{"formula": "low-density amorphous InGaZnO4 (5.53 g/cm³) with one O atom replaced by Cl", "case": "at an O site originally bonded to Ga at 1.81 Å, Ga at 1.90 Å, In at 2.14 Å", "xc": "DD-PBE0", "remark": "a learned potential made the glass; not checked against measurements; one site in one model", "ΔE_rxn of O vacancy filling (½Cl2 reference, charge 0 → +1, EF = EC, negative when favored) [eV]": -1.37, "ΔE_rxn of O vacancy filling (½Cl2 reference, charge +2 → +1, EF = EC, negative when favored) [eV]": -1.93}